Calculated properties

Task: estimate the DFT (r2SCAN) result for tetragonal MoSi₂ (I4/mmm, No. 139) (C11b structure, in uniaxial strain normal to (110), lateral lattice held).
Answer: d(Mo–Si) of the most stretched bond at tensile strain ε = 0% 2.605 Å, d(Mo–Si) of the most stretched bond at tensile strain ε = 1.2% 2.628 Å, d(Mo–Si) of the most stretched bond at tensile strain ε = 3% 2.662 Å, d(Mo–Si) of the most stretched bond at tensile strain ε = 6% 2.722 Å and d(Mo–Si) of the most stretched bond at tensile strain ε = 9% 2.781 Å